compound & space group & functional & vibrational Helmholtz free energy at 50 K [meV per atom] & vibrational Helmholtz free energy at 100 K [meV per atom] & vibrational Helmholtz free energy at 200 K [meV per atom] & vibrational Helmholtz free energy at 298 K [meV per atom] & vibrational Helmholtz free energy at 600 K [meV per atom] & vibrational Helmholtz free energy at 1000 K [meV per atom] \\
\hline
monoclinic BaIn2As2 & P2/m & r2SCAN+rVV10 & 21 & 15 & -11 & -49 & -209 & -481 \\
tetragonal In2SiTe & I-42d & r2SCAN+rVV10 & 27 & 21 & -5 & -41 & -194 & -458 \\
monoclinic RbAgZrSeS2 & P21/m & r2SCAN+rVV10 & 28 & 23 & 1 & -33 & -178 & -429 \\
rhombohedral CrW2Se2S4 & R3m & r2SCAN+rVV10 & 47 & 45 & 32 & 11 & -95 & -294 \\
rhombohedral Sc7BCl12 & R3 & r2SCAN meta-GGA & 38 & 36 & 20 & -5 & -124 & -341 \\
stannite Cu2ZnSnS4 & - & r2SCAN meta-GGA & 36 & 32 & 14 & -14 & -141 & -370 \\
monoclinic InSe & C2/m & r2SCAN+rVV10 & 22 & 16 & -11 & -48 & -208 & -480 \\
orthorhombic MgCrVS4 & Imma & r2SCAN meta-GGA & 45 & 43 & 31 & 10 & -96 & -295 \\